With r2SCAN+D3(BJ)-ATM+SOC, we obtain for a Hf substitutional on W (site 2 of 2) in Ti₃Nb₂W₂N₇ [P3m1, trigonal] (x_Hf = 25%) a density of states within about 0.4 eV of the Fermi energy of 0.425 states/eV per atom.
Calculations on MnFe₆Ga [P6̄m2, hexagonal] with PET-OMat-S (machine-learned potential) yield an E_f of 0.02 eV per atom.
Calculations on the (101̄0) surface of Zr₂TiAl₃ [P6₃/mmc, hexagonal] (slab thickness = 9.3 Å) with PET-MAD-S 1.6 (machine-learned potential) yield a surface energy per unit area of 1.80 J m-2.
With r2SCAN+SOC, we obtain for NbW₃Mo [Fmm2, orthorhombic] a density of states within about 0.2 eV of the Fermi energy of 0.404 states/eV per atom.
With N12-SX, we obtain for the (010) surface of InAlTe₃ [Cc, monoclinic] (slab thickness = 12.9 Å) a computed direct gap Eg,dir of 1.841 eV.
Calculations on Ta substituting for Ga in β-GaS [P63/mmc] (1 in 16) with r2SCAN+D3(BJ) yield a net magnetic moment of the simulation cell (spin only) of 2 μB and a largest single-site spin moment (m_max) of 0.929 μB.
With HISS, we obtain for the (112̄0) surface of Ti₂InN [R3m, rhombohedral] (slab thickness = 4.6 Å) a work function Φ of 3.77 eV.
With r2SCAN+SOC, we obtain for a Pb substitutional on Mg in Mg₂WRh₃ [P4/mmm, tetragonal] (1/8 substitution) a substitution energy E_sub of 0.57 eV.
Calculations on an In substitutional on Zn in Sr₃CoZnO₆ [R3̄c, rhombohedral] (1/4 substitution) with AM05 (remark: doubtful: it includes the strain energy of another functional's geometry) yield a substitution energy E_sub of -0.54 eV.
Calculations on neutral Co on the Si site in Co₆BSi₂ [P6̄2m, hexagonal] (27-atom supercell) with hybrid DFT (HSE06) yield a density of states within about 0.4 eV of the Fermi energy of 0.201 states/eV per atom, an electron spin polarization in an energy window around EF of -20.10 %, a net magnetic moment of the simulation cell (spin only) of 27.9 μB and a largest single-site spin moment (m_max) of 1.936 μB.
Calculations on neutral Bi on the Cu site in CuSnBi [F4̄3m, cubic] (24-atom supercell) with DFT (r2SCAN) yield a mean radial displacement of the defect's first coordination shell (positive outward) of 0.234 Å and a maximum change in position of a host atom of 0.248 Å.
Calculations on the (110) surface of TiCrIrZn [F4̄3m, cubic] (slab thickness = 4.3 Å) with DFT-PBEsol yield a work function Φ of 4.33 eV.